At the DFT-r2SCAN level, Hf2NbIn [Cmcm] shows a ρ of 11.37 g/cm3, a formation energy with respect to competing phases of 19 meV per atom, a cohesive energy of 5.55 eV/atom and a D(E_F) of 0.83 per eV per atom.
According to DFT-r2SCAN, NaMgBO3 [C2/m] has a ρ of 2.97 g/cm3 and a cohesive energy of 5.54 eV/atom.
According to DFT-r2SCAN, Li2FeSiS4 [Pmn21] has a ρ of 2.42 g/cm3, a formation energy with respect to competing phases of -3 meV per atom and a cohesive energy of 4.08 eV/atom.
According to DFT-r2SCAN, TmZr5 [P-62m] has a ρ of 7.12 g/cm3, a formation energy with respect to competing phases of 16 meV per atom and a D(E_F) of 0.64 per eV per atom.
According to DFT-r2SCAN, GaPSe2S2 [P21/c] has a ρ of 3.37 g/cm3, a formation energy with respect to competing phases of 5 meV per atom and a cohesive energy of 3.30 eV/atom.
At the DFT-r2SCAN level, Mg4Ag3 [I4/mmm] shows a ρ of 5.39 g/cm3, a formation energy with respect to competing phases of 2 meV per atom, a cohesive energy of 2.40 eV/atom and a D(E_F) of 0.27 per eV per atom.
At the DFT-r2SCAN level, KSmO2 [R-3m] shows a ρ of 5.39 g/cm3 and a formation energy with respect to competing phases of -129 meV per atom. As measured, it has a density of 5.43 g/cm³ (α-NaFeO2 type, powder, directly measured, not X-ray density).
At the r²SCAN+rVV10 level, Cd2ZnS3 [Cmc21] shows a ρ of 4.66 g/cm3, a formation energy with respect to competing phases of 3 meV per atom and a cohesive energy of 3.11 eV/atom.
According to DFT-r2SCAN, Sc2GeTe4 [C2/m] has a ρ of 5.31 g/cm3, a formation energy with respect to competing phases of 53 meV per atom and a cohesive energy of 4.00 eV/atom.
According to DFT-r2SCAN, SrI4 [C2/m] has a ρ of 3.98 g/cm3 and a cohesive energy of 2.50 eV/atom.
According to r²SCAN+rVV10, AlTe [P63/mmc] has a ρ of 4.08 g/cm3, a formation energy with respect to competing phases of 3 meV per atom and a cohesive energy of 3.55 eV/atom.
At the DFT-r2SCAN level, KSrBAs2O8 [Cc] shows a ρ of 3.54 g/cm3, a formation energy with respect to competing phases of 5 meV per atom and a cohesive energy of 4.99 eV/atom.
At the DFT-r2SCAN level, spinel Y2MgTe4 shows a ρ of 4.80 g/cm3, a formation energy with respect to competing phases of 10 meV per atom and a cohesive energy of 4.23 eV/atom.
According to DFT-r2SCAN, Y5Sc4Ga4 [I4/m] has a ρ of 4.69 g/cm3, a formation energy with respect to competing phases of 49 meV per atom, a cohesive energy of 4.18 eV/atom and a D(E_F) of 0.72 per eV per atom.
At the DFT-r2SCAN level, Zr3Co3In [Cmcm] shows a ρ of 7.99 g/cm3, a formation energy with respect to competing phases of 135 meV per atom, a cohesive energy of 5.01 eV/atom and a D(E_F) of 0.61 per eV per atom.
According to DFT-r2SCAN, Heusler Co2MnSi has a ρ of 7.66 g/cm3, a formation energy with respect to competing phases of -122 meV per atom, a cohesive energy of 4.83 eV/atom and a D(E_F) of 0.28 per eV per atom.